Crystal, Symmetry, Method, Result
Fe14AlGe, Cmmm, r2SCAN meta-GGA, magnetisation μ0M 2.19 T; spin polarisation at the Fermi level -34 %
Ni2Cu, Immm, r2SCAN meta-GGA, average volume per atom 10.8 A^3/atom
Tl2MnTe3O12, R-3m, r2SCAN meta-GGA, average volume per atom 13.9 A^3/atom
UCoGa, P-62m, r2SCAN meta-GGA, unscreened Drude plasma energy 2.56 eV; unscreened plasma energy (minimum over polarisation directions) 2.16 eV; lowest plasmon excitation energy 15.89 eV; solar absorptance of an opaque sample 41 %; visible light transmittance of a 10 nm film 17 %; spectral extent of optical hyperbolicity 0.00 eV
Mg3Ag4Zn2, C2/m, r2SCAN meta-GGA, wavelength of the dip in R(λ) 610 nm; dip reflectivity R_dip 47 %
Pt2RhSi, C2/m, r2SCAN meta-GGA, avg. Bader vol. (Pt) 17.2 Å3; avg. Bader vol. (Rh) 14.7 Å3; avg. Bader vol. (Si) 8.2 Å3
RbCoSbCl6, P312, r2SCAN+U+rVV10 shifted to the HSE06 gap, n⊥c (λ = 589 nm) 1.93; refractive index nc at 589 nm 1.86
Sc5HfAg4, P4/mmm, r2SCAN meta-GGA, "abs. cross section per particle volume (small sphere in water, 400–700 nm) 26 μm²/μm³; abs. cross section per particle volume (small sphere in water, 700–1350 nm) 7.9 μm²/μm³"
CuCo4InSe8, F-43m, r2SCAN meta-GGA, valence-band separation Ev1 − Ev2 0.00 eV
K2BiMoO4(PO4), Ibca, r2SCAN meta-GGA, bulk modulus B0 53 GPa
TiSnCl6, C2/m, r2SCAN + spin-orbit coupling, VB spin splitting 0.00 meV; valence-band linear Rashba/Dresselhaus spin-splitting coefficient 0.00 eV Å; conduction-band spin splitting 0.00 meV; spin-splitting parameter α of the conduction band 0.00 eV Å
CuMnS2, I-42d, r2SCAN meta-GGA, plasma frequency ωp 3.52 eV; r.m.s. Fermi speed 4.48 ×10⁵ m/s; ρ0 × λ 19.5 ×10⁻¹⁶ Ω m²; plasma frequency along the direction where it is lowest 3.42 eV; maximum plasma frequency 3.71 eV; electrical resistivity times electron mean free path (ρ·λ) for transport along the best axis 18.5 ×10⁻¹⁶ Ω m²